Computed values

## Al₃Mg (space group Pm-3m), spin-orbit: if heavy
isotropic Eliashberg theory in r²SCAN results
r2SCAN superconducting transition temperature from isotropic Eliashberg theory including any spin-orbit correction: 0.4 K

## HfTa4MoAs6 (space group P3m1), spin-orbit: if heavy
Eliashberg theory (on r²SCAN's linear response, with PBEsol's spin-orbit correction) results
r2SCAN superconducting transition temperature from isotropic Eliashberg theory including any spin-orbit correction: 0.0 K
anisotropic Eliashberg Tc with the r2SCAN functional (incl. SOC correction, if any): 0.0 K
electron-phonon coupling strength from r²SCAN with any correction for spin-orbit interaction: 0.18
r2SCAN logarithmically averaged phonon energy ħω_log, with the spin-orbit coupling correction if any: 16.5 meV
r2SCAN electronic specific heat coefficient γ, including any spin-orbit correction: 6.97 mJ/(mol K²)
electron–phonon coupling constant times mean square phonon energy: 73 meV²

## Ga₂Cd₂PdNi₃ (space group P4/mmm), spin-orbit: if heavy
isotropic Eliashberg theory in r²SCAN results
r2SCAN superconducting transition temperature from isotropic Eliashberg theory including any spin-orbit correction: 0.0 K

## La3CuN3 (space group P4/mmm)
isotropic Eliashberg theory in r²SCAN results
r2SCAN superconducting transition temperature from isotropic Eliashberg theory including any spin-orbit correction: 0.0 K

## Pd3S (space group Cmcm)
isotropic Eliashberg theory in r²SCAN results
r2SCAN superconducting transition temperature from isotropic Eliashberg theory including any spin-orbit correction: 0.0 K

## Nb4BAs3 (space group P63/mmc), spin-orbit: if heavy
isotropic Eliashberg theory in r²SCAN results
r2SCAN superconducting transition temperature from isotropic Eliashberg theory including any spin-orbit correction: 0.0 K

## RhTc (space group Pmma), spin-orbit: if heavy
isotropic Eliashberg theory in r²SCAN results
r2SCAN superconducting transition temperature from isotropic Eliashberg theory including any spin-orbit correction: 0.1 K

## NiBe3 (space group P3m1)
isotropic Eliashberg theory in r²SCAN results
r2SCAN superconducting transition temperature from isotropic Eliashberg theory including any spin-orbit correction: 0.0 K

## Nb₂Zr (space group P6₃/mmc)
isotropic Eliashberg theory in r²SCAN results
r2SCAN superconducting transition temperature from isotropic Eliashberg theory including any spin-orbit correction: 7.4 K

## C49 TiSi2 (space group Cmcm), spin-orbit: if heavy
isotropic Eliashberg theory in r²SCAN results
r2SCAN superconducting transition temperature from isotropic Eliashberg theory including any spin-orbit correction: 0.0 K

## Sc2Ir4ZnAl (space group P4/mmm), spin-orbit: if heavy
Eliashberg theory (on r²SCAN's linear response, with PBEsol's spin-orbit correction) results
r2SCAN superconducting transition temperature from isotropic Eliashberg theory including any spin-orbit correction: 0.0 K
anisotropic Eliashberg Tc with the r2SCAN functional (incl. SOC correction, if any): 0.0 K
electron-phonon coupling strength from r²SCAN with any correction for spin-orbit interaction: 0.17
r2SCAN logarithmically averaged phonon energy ħω_log, with the spin-orbit coupling correction if any: 16.5 meV
r2SCAN electronic specific heat coefficient γ, including any spin-orbit correction: 6.93 mJ/(mol K²)
electron–phonon coupling constant times mean square phonon energy: 84 meV²

## Be₂NbC₂ (space group P6₃/mmc), spin-orbit: if heavy
isotropic Eliashberg theory in r²SCAN results
r2SCAN superconducting transition temperature from isotropic Eliashberg theory including any spin-orbit correction: 26.1 K

## LiB₁₂ (space group I-42m), spin-orbit: if heavy
isotropic Eliashberg theory in r²SCAN results
r2SCAN superconducting transition temperature from isotropic Eliashberg theory including any spin-orbit correction: 55.9 K

## CaC7 (space group Cmmm), spin-orbit: if heavy
isotropic Eliashberg theory in r²SCAN results
r2SCAN superconducting transition temperature from isotropic Eliashberg theory including any spin-orbit correction: 17.3 K

## InMoSe2 (space group P63/mmc), spin-orbit: if heavy
isotropic Eliashberg theory in r²SCAN results
r2SCAN superconducting transition temperature from isotropic Eliashberg theory including any spin-orbit correction: 7.2 K

## Sn₂Nb₃Ta₃ (space group R32), spin-orbit: if heavy
Eliashberg theory (on r²SCAN's linear response, with PBEsol's spin-orbit correction) results
r2SCAN superconducting transition temperature from isotropic Eliashberg theory including any spin-orbit correction: 21.6 K
anisotropic Eliashberg Tc with the r2SCAN functional (incl. SOC correction, if any): 21.8 K
λe-ph: 2.05
electron-phonon-coupling-weighted log-average phonon energy: 11.5 meV
r2SCAN electronic specific heat coefficient γ, including any spin-orbit correction: 88.52 mJ/(mol K²)
London magnetic penetration depth of the defect-free crystal (r2SCAN plus any SOC correction): 102 nm